Simulation summary

Task: estimate the optB88-vdW//rev-vdW-DF2 result for the dissociation of adsorbed HCOOH into adsorbed CHOH and O on Ru(0001) at an EtCp precoverage of 1.9 nm⁻² (simulation cell of 1.59 nm² in the surface plane) (remark: the same calculation in rev-vdW-DF2 missed its lab check on clean surfaces' barriers).
Answer: reaction barrier measured from the adsorbed reactant 0.77 eV

Task: estimate the optB88-vdW//rev-vdW-DF2 result for the reaction CH3NCH* → CH3N* + CH* on Si-terminated CoSi2(111) precovered with 13.5 Si per nm² (1.12 nm² cell) (remark: the same calculation in rev-vdW-DF2 missed its lab check on clean surfaces' barriers; the surface itself rearranges).
Answer: reaction barrier measured from the adsorbed reactant 1.20 eV, Ea of the reverse step, with the products adsorbed apart as the reference 2.02 eV and change in apparent activation energy relative to the clean surface, both measured from the gas phase -0.26 eV

Task: estimate the rev-vdW-DF2 result for MoNCl4* → MoCl4* + N* on the Mo/N-terminated β-Mo2N(001) surface (remark: this method missed its lab check; the program warned about an electronic state; a much lower path may exist).
Answer: reaction barrier measured from the adsorbed reactant 1.54 eV

Q: What does RPBE//rev-vdW-DF2 give for the reaction cyclo[C(CH2CH3)(SiH3)CHCHCHCH]* → (EtCp)* + SiH3* on Ni/Si-terminated NiSi(111) (remark: a much lower path may exist; only an estimate, as no saddle converged)?
A: The reaction barrier measured from the adsorbed reactant is 0.80 eV and the ETS − E(gas-phase reactant) is 0.67 eV.

Q: What does optB88-vdW//rev-vdW-DF2 give for the reaction cyclo[CCHCHCHCH]* → cyclo[CCCHCHCH]* + H* on Ni-terminated δ-Ni2Si(100) (axes b < a < c) (remark: the same calculation in rev-vdW-DF2 missed its lab check)?
A: The reaction barrier measured from the adsorbed reactant is 0.79 eV.

Task: estimate the r2SCAN+rVV10//rev-vdW-DF2 result for cyclo[CH(O)CHCHCHCH](ads) → CHCHCHCHCHO(ads) on Co(0001) (remark: the same calculation in rev-vdW-DF2 missed its lab check).
Answer: reaction barrier measured from the adsorbed reactant 0.67 eV

Task: estimate the r2SCAN+rVV10//rev-vdW-DF2 result for the reaction CH2F2* → CHF2* + H* on Ir(211) (remark: the same calculation in rev-vdW-DF2 missed its lab check).
Answer: reaction barrier measured from the adsorbed reactant 0.27 eV and ETS − E(gas-phase reactant) -0.14 eV

Task: estimate the optB88-vdW//rev-vdW-DF2 result for the reaction CH3CH(CH3)CH3* → CH3C(CH3)CH3* + H* on Ru/Si-terminated CsCl-type RuSi(110) (remark: the same calculation in rev-vdW-DF2 missed its lab check).
Answer: reaction barrier measured from the adsorbed reactant 1.39 eV and ETS − E(gas-phase reactant) 0.82 eV

Task: estimate the r2SCAN+rVV10//rev-vdW-DF2 result for CH3CO* → CH3C* + O* on Mo(321) (remark: the same calculation in rev-vdW-DF2 missed its lab check).
Answer: reaction barrier measured from the adsorbed reactant 0.29 eV

Q: What does rev-vdW-DF2 give for cleavage of hydrogen from surface-bound CH2N, with HCN and H both staying adsorbed, on NiSi2(111) terminated by silicon (remark: this method missed its lab check; the barrier may be too low, as DFT didn't follow the whole path)?
A: The reaction barrier measured from the adsorbed reactant is 1.25 eV.

Q: What does RPBE//rev-vdW-DF2 give for the loss of one Cl atom from adsorbed CH3Cl to the Al/Ni-terminated NiAl(110) surface, leaving CH3* and Cl* (remark: the reactant is unbound in this method, so this means little)?
A: The reaction barrier measured from the adsorbed reactant is 0.95 eV.

Task: estimate the r2SCAN+rVV10//rev-vdW-DF2 result for Al–I bond cleavage (Al(Me-amd)I* → Al(Me-amd)* + I*) on the Al/Co termination of CoAl(110) (Me-amd: N,N'-dimethylacetamidinate) (remark: the same calculation in rev-vdW-DF2 missed its lab check; a bond is so stretched that an adsorbate may be little more than its pieces; the slab's lower magnetic state isn't used).
Answer: reaction barrier measured from the adsorbed reactant 0.18 eV